TaW$_{2}$(001) [Fmmm], film 20.3 angstroms in thickness / DFT (PBE) / density of states within about 0.2 eV of the Fermi energy 0.563 states/eV per atom
CsRbO [I-4m2], neutral O vacancy, under -0.5% of biaxial strain in the (001) plane, 24-atom cell / PBE+D3(BJ) / calculated widest DOS gap near the Fermi level E$_{F}$ 0.881 eV / calculated energy separation between the highest filled and lowest empty states 0.278 eV
carbon, substitutional P (P$_{\mathrm{C}}$) in a sheet, 12.5% P doping / DFT (PBE) (remark: doubtful) / WF 4.39 eV
Chevrel-phase BaMo$_{6}$S$_{8}$, Bi incorporated on the Mo sublattice (Bi$_{\mathrm{Mo}}$), 16.7% Bi doping / DFT (PBEsol) / density of states within about 0.4 eV of the Fermi energy 0.443 states/eV per atom